Computed values

hybrid DFT (HSE06) predicts that interstitial hydrogen near the interface between amorphous Y2O3 and the underlying amorphous SiO2 (2.0 Å from interface 1 in a-SiO2, bonded to 1 O for q = +1 and to 1 Si for q = -1) (remark: one site in one model; a metastable level; includes a wider rearrangement of the stack; the H stays a proton, with its electrons on the stack's own atoms; this method missed its lab check; includes rebonding) has an optical (vertical) transition level ε_opt(0→+1) with respect to the valence band maximum of amorphous Y2O3 of 2.68 eV, an E_relax after vertical transition (0 → +1) of 2.18 eV and a mass-weighted atomic displacement on charge capture or emission, ΔQ (+1/0) of 11.5 amu^½ Å.